Simulation summary

crystal, space group, method, Θ_D (elastic) [K]
tetragonal AlMn2Ge, "I4mm, No. 107", PBEsol, 538.3
Hf2MoIn, P4/mmm, PBEsol, 273.5
Hf2VIn, P4/mmm, PBEsol, 258.9
tetragonal WTa2Zr, "P4/mmm, No. 123", PBEsol, 195.5
triclinic InPOS3, "P1, No. 1", PBEsol, 223.8
orthorhombic AlGa2PSb2, "Imm2, No. 44", PET-OMat-S (machine-learned potential), 298.0
MoNi5, Cmmm, PBEsol, 495.2
monoclinic InCuSrSe3, "P21/m, No. 11", PBEsol, 240.2